solid Hf(C5H5)2(CH6B)2 (CH6B has SMILES [BH3-]C), molecular crystal, space group Pna21, 4 formula units per primitive cell, hypothetical packing copied from the Zr analogue
functional: rev-vdW-DF2
average hafnium–carbon bond length: 2.500 Å
average hafnium–boron bond length: 2.558 Å
closest intermolecular B···H contact: 2.66 Å
smallest intermolecular H–H separation: 2.14 Å
closest intermolecular C···H contact: 2.74 Å